{"compound": "La4Ir3Cu", "space_group": "Pmm2, No. 25", "system": "neutral lanthanum vacancy (next to 4 Cu and 3 Ir), 32 atoms per supercell, pure elements as reference", "method": "r2SCAN meta-GGA", "defect formation energy [eV]": 3.16}
{"compound": "Y2Au3AgGa4", "space_group": "P-4m2", "system": "neutral Au vacancy (5-fold site), 30-atom cell", "method": "r2SCAN+SOC", "N(E) within ~0.4 eV of EF [states/eV per atom]": 0.451}
{"compound": "Hf2CoAu", "space_group": "P21/m", "system": "(010) surface, 4.2 Å film", "method": "HSEsol", "remark": "doubtful: it includes the strain energy of another functional's geometry", "surface formation energy [J/m^2]": 2.05}
{"compound": "TaMnTe2", "system": "neutral manganese vacancy in a sheet, 32 atoms per supercell, pure elements as reference", "method": "r2SCAN meta-GGA", "remark": "doubtful: it includes the strain energy of another functional's geometry", "defect formation energy [eV]": -0.46}
{"compound": "ScPdP", "space_group": "P-62m", "system": "(10-10) surface, 11.3 Å film", "method": "r2SCAN meta-GGA", "E_vac − EF [eV]": 2.89}
{"compound": "BaCuSe2 (100) surface", "space_group": "P4/nmm, No. 129", "system": "9.1 Å thin film", "method": "HSE06 hybrid DFT", "remark": "doubtful: it includes the strain energy of another functional's geometry", "surface formation energy [J/m^2]": 0.50}
{"compound": "α-sodium monouranate", "system": "strontium dopant on a sodium site, sublattice concentration 1/8", "method": "r2SCAN meta-GGA", "total spin magnetic moment of the cell [Bohr magnetons]": 1, "maximum atom-resolved spin moment [Bohr magnetons]": 0.242}
{"compound": "CaPdPtGe2", "space_group": "I-4m2, No. 119", "system": "nickel dopant on a palladium site, sublattice concentration 1/5", "method": "r2SCAN+rVV10", "energy of substitution [eV]": 0.43}